Calculated properties

monoclinic Rh₂AsBi [No. 14], neutral Bi-site vacancy, 32-atom simulation cell / BEEF-vdW / DOS near EF (about ±0.4 eV) 0.561 states/eV per atom
TiFe2Si [Fm-3m], (110) surface, 6.0 Å film / HSE06 (remark: doubtful) / vacuum work function 4.15 eV
AgInGa2 [P4/mmm], Au substituting for Ag, 1 in 8 / LDA / DOS near EF (about ±0.4 eV) 0.357 states/eV per atom
monoclinic Sr₄Pt₂Cu₆PbAs₇ [No. 5], small pair separation / PBEsol (remark: doubtful: the cells may differ in a second way, such as a distortion that only some of them made, so their differences needn't come from the stated change) / pairwise interaction energy ΔE_int (positive = repulsive) -0.098 eV
monoclinic Cu₂Cd₃HgGa₂Se₈ [No. 5] / PET-OMat-S (machine-learned potential) / vt (polycrystal) 1.871 km s⁻¹ / Debye temperature from elastic constants 210.3 K
orthorhombic Cr₃Au₅ [No. 65] / HSE06 (remark: not the ground state) / computed Eg 0.00 eV
Ru3Co2 [P-3m1], (10-10) surface, 4.6 Å film / PBEsol / γ_surf 2.94 J m-2
YZn2Ga2 [I4/mmm], (100) surface, 6.1 Å film / LDA (remark: doubtful) / DOS near EF (about ±0.2 eV) 0.553 states/eV per atom
trigonal Rb₂LiCrI₆ (101̄0) [No. 164], d_slab = 13.6 Å / LDA / γ_surf 0.16 J m-2
monoclinic In₃Ga₂AlAs₆ [No. 6], neutral As antisite on the Ga site (site 1 of 2), 24-atom simulation cell / HSE06 / computed highest occupied to lowest unoccupied eigenvalue gap 0.000 eV
cubic TaMn₂Si [No. 225] / optB86b-vdW / DOS near EF (about ±0.2 eV) 0.861 states/eV per atom / average Fermi velocity 2.313 10⁵ m/s / near-EF spin polarization -56.64 % / max. atomic spin moment ms 0.531 Bohr magnetons
tetragonal AuAg₂ [No. 139], neutral Ag antisite on the Au site, supercell size: 27 atoms, chemical potential limit: Au-rich / mBEEF (remark: doubtful: it includes the strain energy of another functional's geometry) / E_form 0.17 eV
LiC2HO2 [P-1], Ge substituting for C (next to 1 H), 1 in 12 / PET-OMat-S (machine-learned potential) / energy of substitution 2.31 eV
tetragonal Ba₂IrAgN [No. 123], P on the N site, 1/6 substitution / r2SCAN / DOS near EF (about ±0.4 eV) 0.379 states/eV per atom
cubic VPd₃ (111) [No. 221], d_slab = 4.4 Å / PBEsol / DOS near EF (about ±0.2 eV) 1.040 states/eV per atom / max. atomic spin moment ms 0.000 Bohr magnetons
monoclinic Zr₃C₂O (010) [No. 12], d_slab = 9.8 Å / r2SCAN / computed Eg 0.00 eV